Compound	Symmetry	System	Theory	Result
BeZnGe2As4	#121	temperature: 300, mass of: As, mass: 45.8	Boltzmann equation in r2SCAN+rVV10, with As's mass set to 45.8	mean relative phonon linewidth at room temperature (BTE, r2SCAN, one element's mass changed) 0.38 %; share of κ_lat due to interband phonon tunnelling at room temperature (r2SCAN, Boltzmann equation, mass substitution on one element) 0.34 %; Γ_4ph/Γ_total of heat-carrying phonons at room temperature (r2SCAN, BTE, mass of one element changed) 8.3 %; κ-weighted median phonon MFP at room temperature with mass substitution on one element (Boltzmann transport, r2SCAN meta-GGA) 233.9 nm
Suzuki-type Li6MgBr8	-	temperature: 300, mass of: Li, mass: 64.0	Boltzmann equation in r2SCAN, with Li's mass set to 64	mean relative phonon linewidth at room temperature (BTE, r2SCAN, one element's mass changed) 15.7 %
AgGe2Te3	P-1	temperature: 300, mass of: Ag, mass: 23.0	Boltzmann equation in r2SCAN+rVV10, with Ag's mass set to 23	mean relative phonon linewidth at room temperature (BTE, r2SCAN, one element's mass changed) 19.18 %
SrW4O12	#229	temperature: 300, grain: 20, mass of: Sr, mass: 300.0	Boltzmann equation in r2SCAN+rVV10, with Sr's mass set to 300	mean relative phonon linewidth at room temperature (BTE, r2SCAN, one element's mass changed) 1.37 %; share of κ_lat due to interband phonon tunnelling at room temperature (r2SCAN, Boltzmann equation, mass substitution on one element) 5.31 %; Γ_4ph/Γ_total of heat-carrying phonons at room temperature (r2SCAN, BTE, mass of one element changed) 7.8 %; κ-weighted median phonon MFP at room temperature with mass substitution on one element (Boltzmann transport, r2SCAN meta-GGA) 22.3 nm
Gd2ZrO5	Cmcm	temperature: 300, mass of: Gd, mass: 55.9	Boltzmann equation in r2SCAN, with Gd's mass set to 55.9	mean relative phonon linewidth at room temperature (BTE, r2SCAN, one element's mass changed) 1.89 %; share of κ_lat due to interband phonon tunnelling at room temperature (r2SCAN, Boltzmann equation, mass substitution on one element) 5.21 %; Γ_4ph/Γ_total of heat-carrying phonons at room temperature (r2SCAN, BTE, mass of one element changed) 6.8 %; κ-weighted median phonon MFP at room temperature with mass substitution on one element (Boltzmann transport, r2SCAN meta-GGA) 44.8 nm
AcCuOS	#129	temperature: 300, mass of: Ac, mass: 138.9	Boltzmann equation in r2SCAN, with Ac's mass set to 138.9	mean relative phonon linewidth at room temperature (BTE, r2SCAN, one element's mass changed) 21.3 %
SrPd3O6	#65	temperature: 300, mass of: Sr, mass: 300.0	Boltzmann equation in r2SCAN, with Sr's mass set to 300	mean relative phonon linewidth at room temperature (BTE, r2SCAN, one element's mass changed) 0.56 %; share of κ_lat due to interband phonon tunnelling at room temperature (r2SCAN, Boltzmann equation, mass substitution on one element) 0.48 %; Γ_4ph/Γ_total of heat-carrying phonons at room temperature (r2SCAN, BTE, mass of one element changed) 8.5 %; κ-weighted median phonon MFP at room temperature with mass substitution on one element (Boltzmann transport, r2SCAN meta-GGA) 116.5 nm
Y6IrO12	#148	temperature: 300, mass of: Y, mass: 227.0	Boltzmann equation in r2SCAN, with Y's mass set to 227	mean relative phonon linewidth at room temperature (BTE, r2SCAN, one element's mass changed) 2.02 %; share of κ_lat due to interband phonon tunnelling at room temperature (r2SCAN, Boltzmann equation, mass substitution on one element) 7.78 %; Γ_4ph/Γ_total of heat-carrying phonons at room temperature (r2SCAN, BTE, mass of one element changed) 8.1 %; κ-weighted median phonon MFP at room temperature with mass substitution on one element (Boltzmann transport, r2SCAN meta-GGA) 69.9 nm
Tm2SnTe	#166	temperature: 300, mass of: Tm, mass: 123.2	Boltzmann equation in r2SCAN+rVV10, with Tm's mass set to 123.2	mean relative phonon linewidth at room temperature (BTE, r2SCAN, one element's mass changed) 0.63 %; share of κ_lat due to interband phonon tunnelling at room temperature (r2SCAN, Boltzmann equation, mass substitution on one element) 0.80 %; Γ_4ph/Γ_total of heat-carrying phonons at room temperature (r2SCAN, BTE, mass of one element changed) 12.7 %; κ-weighted median phonon MFP at room temperature with mass substitution on one element (Boltzmann transport, r2SCAN meta-GGA) 30.2 nm
Ho2C2Te	C2/c	temperature: 300, mass of: Ho, mass: 232.0	Boltzmann equation in r2SCAN, with Ho's mass set to 232	mean relative phonon linewidth at room temperature (BTE, r2SCAN, one element's mass changed) 3.30 %; share of κ_lat due to interband phonon tunnelling at room temperature (r2SCAN, Boltzmann equation, mass substitution on one element) 6.00 %; Γ_4ph/Γ_total of heat-carrying phonons at room temperature (r2SCAN, BTE, mass of one element changed) 12.0 %; κ-weighted median phonon MFP at room temperature with mass substitution on one element (Boltzmann transport, r2SCAN meta-GGA) 10.5 nm
NiTeO4	#14	temperature: 300, mass of: Te, mass: 51.0	Boltzmann equation in r2SCAN, with Te's mass set to 51	mean relative phonon linewidth at room temperature (BTE, r2SCAN, one element's mass changed) 0.92 %; share of κ_lat due to interband phonon tunnelling at room temperature (r2SCAN, Boltzmann equation, mass substitution on one element) 1.71 %; Γ_4ph/Γ_total of heat-carrying phonons at room temperature (r2SCAN, BTE, mass of one element changed) 4.7 %; κ-weighted median phonon MFP at room temperature with mass substitution on one element (Boltzmann transport, r2SCAN meta-GGA) 43.3 nm
Y2SnSe	#141	temperature: 300, mass of: Se, mass: 32.0	Boltzmann equation in r2SCAN, with Se's mass set to 32	mean relative phonon linewidth at room temperature (BTE, r2SCAN, one element's mass changed) 1.25 %; share of κ_lat due to interband phonon tunnelling at room temperature (r2SCAN, Boltzmann equation, mass substitution on one element) 2.06 %; Γ_4ph/Γ_total of heat-carrying phonons at room temperature (r2SCAN, BTE, mass of one element changed) 8.7 %; κ-weighted median phonon MFP at room temperature with mass substitution on one element (Boltzmann transport, r2SCAN meta-GGA) 55.4 nm